DFT results

At the r²SCAN level, Au3InSb [Cmcm] shows an absorption of a small sphere in water (400 to 700 nm) of 18 μm²/μm³ and an absorption of a small sphere in water (700 to 1350 nm) of 4.5 μm²/μm³.

According to r²SCAN, Ga6ScY2 [P6/mmm] has an absorption of a small sphere in water (400 to 700 nm) of 13 μm²/μm³ and an absorption of a small sphere in water (700 to 1350 nm) of 6.5 μm²/μm³.

At the r²SCAN level, Zn6Au6La [Immm] shows an absorption of a small sphere in water (400 to 700 nm) of 17 μm²/μm³ and an absorption of a small sphere in water (700 to 1350 nm) of 3.2 μm²/μm³.

According to r²SCAN, Sn2InMg2 [P4/mbm] has an absorption of a small sphere in water (400 to 700 nm) of 6.3 μm²/μm³ and an absorption of a small sphere in water (700 to 1350 nm) of 2.4 μm²/μm³.

At the r2SCAN+rVV10 level, Sr7Sb3N2 [I4/mmm] shows an absorption of a small sphere in water (400 to 700 nm) of 4.1 μm²/μm³ and an absorption of a small sphere in water (700 to 1350 nm) of 5.0 μm²/μm³.

According to r²SCAN, ScYSe2 [R-3m] has an absorption of a small sphere in water (400 to 700 nm) of 47 μm²/μm³ and an absorption of a small sphere in water (700 to 1350 nm) of 7.3 μm²/μm³.

According to r²SCAN, Ga4Ni5Ca2 [Fmmm] has an absorption of a small sphere in water (400 to 700 nm) of 23 μm²/μm³ and an absorption of a small sphere in water (700 to 1350 nm) of 5.3 μm²/μm³.

According to r2SCAN+rVV10, In5Te3 [Cmcm] has an absorption of a small sphere in water (400 to 700 nm) of 9.4 μm²/μm³ and an absorption of a small sphere in water (700 to 1350 nm) of 2.9 μm²/μm³.

According to r²SCAN, Sc3RhAg2 [Cmmm] has an absorption of a small sphere in water (400 to 700 nm) of 25 μm²/μm³ and an absorption of a small sphere in water (700 to 1350 nm) of 8.3 μm²/μm³.

At the r²SCAN level, Al6PtLa2Ge4 [R-3m] shows an absorption of a small sphere in water (400 to 700 nm) of 12 μm²/μm³ and an absorption of a small sphere in water (700 to 1350 nm) of 5.3 μm²/μm³.

According to r²SCAN, Al4PtRu3 [R-3m] has an absorption of a small sphere in water (400 to 700 nm) of 16 μm²/μm³ and an absorption of a small sphere in water (700 to 1350 nm) of 12 μm²/μm³.

According to r²SCAN, Rh3YGe2 [Imma] has an absorption of a small sphere in water (400 to 700 nm) of 17 μm²/μm³ and an absorption of a small sphere in water (700 to 1350 nm) of 4.2 μm²/μm³.

At the r²SCAN level, Ti2FeIn [P4/mmm] shows an absorption of a small sphere in water (400 to 700 nm) of 12 μm²/μm³ and an absorption of a small sphere in water (700 to 1350 nm) of 4.7 μm²/μm³.

According to r²SCAN, Sn4NiSr [Cmcm] has an absorption of a small sphere in water (400 to 700 nm) of 15 μm²/μm³ and an absorption of a small sphere in water (700 to 1350 nm) of 3.4 μm²/μm³.

At the r²SCAN level, VTi4B6 [Cmmm] shows an absorption of a small sphere in water (400 to 700 nm) of 14 μm²/μm³ and an absorption of a small sphere in water (700 to 1350 nm) of 5.1 μm²/μm³.

At the r2SCAN+rVV10 level, Ra4SbBr4 [C2/m] shows an absorption of a small sphere in water (400 to 700 nm) of 8.7 μm²/μm³ and an absorption of a small sphere in water (700 to 1350 nm) of 8.4 μm²/μm³.

At the r²SCAN level, Co2YbGe2 [I4/mmm] shows an absorption of a small sphere in water (400 to 700 nm) of 17 μm²/μm³ and an absorption of a small sphere in water (700 to 1350 nm) of 7.2 μm²/μm³.

At the r²SCAN level, GaMnCrV [F-43m] shows an absorption of a small sphere in water (400 to 700 nm) of 10 μm²/μm³ and an absorption of a small sphere in water (700 to 1350 nm) of 3.4 μm²/μm³.

According to r²SCAN, Cu5Ga3 [Cmcm] has an absorption of a small sphere in water (400 to 700 nm) of 14 μm²/μm³ and an absorption of a small sphere in water (700 to 1350 nm) of 3.5 μm²/μm³.

At the r2SCAN+rVV10 level, Ag2TaSe4 [P-42m] shows an absorption of a small sphere in water (400 to 700 nm) of 3.9 μm²/μm³ and an absorption of a small sphere in water (700 to 1350 nm) of 5.4 μm²/μm³.

According to r²SCAN, GaCuSrSi2 [I-4m2] has an absorption of a small sphere in water (400 to 700 nm) of 10 μm²/μm³ and an absorption of a small sphere in water (700 to 1350 nm) of 6.6 μm²/μm³.

At the r²SCAN level, Ag5Zn2Ga2 [P-1] shows an absorption of a small sphere in water (400 to 700 nm) of 11 μm²/μm³ and an absorption of a small sphere in water (700 to 1350 nm) of 2.2 μm²/μm³.

According to r²SCAN, Pd4La3Ge2Si2 [Immm] has an absorption of a small sphere in water (400 to 700 nm) of 20 μm²/μm³ and an absorption of a small sphere in water (700 to 1350 nm) of 8.0 μm²/μm³.

At the r²SCAN level, In2Ga3 [Fdd2] shows an absorption of a small sphere in water (400 to 700 nm) of 4.6 μm²/μm³ and an absorption of a small sphere in water (700 to 1350 nm) of 1.3 μm²/μm³.